ThCr2Si2-type Ru2BaAs2 (101), 3.9 Å slab / r²SCAN / specific surface energy: 1.30 J m-2
Mo2C (molybdenum carbide) (space group No. 58), neutral C vacancy, 24-atom host supercell, Mo-rich regime / LDA (remark: doubtful: it includes the strain energy of another functional's geometry) / formation energy E_f: 1.01 eV
Ga5AlAs6 (gallium aluminum arsenide) (space group No. 157), neutral Ga-on-As antisite (site 2 of 3), periodic cell with 36 atoms / HSE06 / theoretical largest gap near EF: 0.730 eV / theoretical energy gap between occupied and unoccupied states: 0.000 eV
RuCo2Ni2 (space group C2/m), (100) surface, 10.8 Å film / AM05 / work function: 4.73 eV
Li2NiO2 (lithium nickel oxide), (0001) film, thickness ≈ 10 Å, Na substituted for the outermost Li / PBEsol / mean nearest-neighbor separation: 2.015 angstrom / out-of-plane distance between the outermost atoms: 9.544 angstrom / distance from a substituent to the closest unsubstituted atom of the slab: 2.205 angstrom
Mg3HgS4 (space group Pmn21), Bi substituting for Mg (site 2 of 2), 1 in 12 / r²SCAN+D3(BJ)-ATM / net spin magnetization integrated over the cell: 1 μ_B / maximum spin magnetic moment on a single atom: 0.321 μ_B
Sr3MgIn intermetallic (space group No. 63), (010) slab, 11.0 Å slab / optPBE-vdW (remark: doubtful: it includes the strain energy of another functional's geometry) / specific surface energy: 0.38 J m-2
Hf4ZrSe10 (space group C2/m) / MS2 (remark: doubtful) / me*: 0.47 m_0
CeRuSi3 (cerium ruthenium silicide) (space group No. 107), (100) slab, 8.3 Å slab / PBEsol / work function: 4.17 eV
SrSbO2Cl (space group Cmcm), neutral Sb vacancy, 30-atom cell / PBEsol / net spin magnetization integrated over the cell: 1 μ_B / maximum spin magnetic moment on a single atom: 0.107 μ_B
Pt2Al intermetallic (space group No. 62) / BEEF-vdW / electronic DOS in a window of about ±0.4 eV centered on the Fermi energy: 0.375 states/eV per atom
Sr2AsBr (space group No. 141) / HSE06 / calculated density: 4.154 g/cm3 / mean nearest-neighbor separation: 3.071 angstrom / unit-cell parameter a: 6.294 angstrom / lattice parameter c: 13.32 angstrom / average nearest-neighbor distance around As (CN = 6): 3.120 angstrom
ordered CsBr0.6I0.4 (space group No. 12), neutral interstitial F, relative to the pure elements, supercell of 30 atoms / PBEsol / formation energy E_f: -0.97 eV
ordered Al2S2Te0.5Se0.5 (space group No. 8) / rev-vdW-DF2 / volume: 22.4 A^3/atom
La2Sc intermetallic (space group No. 155), (10-10) slab, 3.6 Å slab / r²SCAN+SOC (remark: doubtful: it includes the strain energy of another functional's geometry) / specific surface energy: 0.96 J m-2
La2Au3Zn6 (space group P31m) / HISS / electronic DOS in a window of about ±0.4 eV centered on the Fermi energy: 0.477 states/eV per atom
ZrCo4P2 (zirconium cobalt phosphide) (space group No. 136), (001) slab, 7.0 Å slab / r²SCAN (remark: doubtful) / work function: 4.28 eV
Y5ScNi2Zn4 intermetallic (space group No. 12) / MACE-MPA-0 (machine-learned potential) (remark: doubtful: the cell and its end members may not have kept one structure) / mixing energy relative to Sc3NiZn2 and Y3NiZn2 in the Cmmm structure: 16.04 meV atom⁻¹
TiBiAl2O6 (titanium bismuth aluminum oxide) (space group No. 146) / HSE06 / maximum spin magnetic moment on a single atom: 0.891 μ_B
Ba2Ag2SeTeF2 (space group P4mm) / r²SCAN0 / theoretical largest gap near EF: 3.217 eV / theoretical energy gap between occupied and unoccupied states: 3.217 eV
Ti3Mo2 intermetallic (space group No. 166), (0001) slab, 18.3 Å slab / rVV10 (remark: doubtful: it includes the strain energy of another functional's geometry) / specific surface energy: 2.45 J m-2
RhIn4 intermetallic (space group No. 123), (001) slab, 17.9 Å slab / r²SCAN / work function: 3.94 eV
Hf2Fe7 (space group C2/m), neutral Hf vacancy, 36-atom cell, Hf-rich / optPBE-vdW (remark: doubtful: it includes the strain energy of another functional's geometry) / formation energy E_f: 4.20 eV
TaNbVO6 (tantalum niobium vanadium oxide) (space group No. 8) / rSCAN / maximum spin magnetic moment on a single atom: 2.626 μ_B
Zr4Au3In intermetallic (space group No. 123), neutral Zr-on-In antisite, relative to the pure elements, supercell of 32 atoms / PET-MAD-S 1.6 (machine-learned potential) / formation energy E_f: 1.10 eV
TiIrGa5 intermetallic (space group No. 123) / optPBE-vdW / electronic DOS in a window of about ±0.4 eV centered on the Fermi energy: 0.509 states/eV per atom
ordered Cd0.5Hg0.5S (100) (space group No. 33), 3.6 Å slab / LDA / E_vac − E_VBM: 5.76 eV
ZrCr2Al4 intermetallic (space group No. 139), (101) slab, 3.9 Å slab / LDA / electronic DOS in a window of about ±0.2 eV centered on the Fermi energy: 0.633 states/eV per atom
RuCs2O2Cl4 (100) (space group No. 139), 7.2 Å slab / r²SCAN / CBM depth below vacuum: 4.96 eV
Sr2Zr3O8 (strontium zirconium oxide) (space group No. 12), (110) slab, 5.6 Å slab / r²SCAN+D3(BJ) / E_vac − E_VBM: 5.70 eV
Co4ZnGa3 intermetallic (space group No. 166), (10-10) slab, 3.5 Å slab / r²SCAN (remark: doubtful) / work function: 4.34 eV
BaFeRhAs2 (barium iron rhodium arsenide) (space group No. 119), (100) slab, 4.0 Å slab / HSE06 (remark: doubtful: it includes the strain energy of another functional's geometry) / specific surface energy: 0.43 J m-2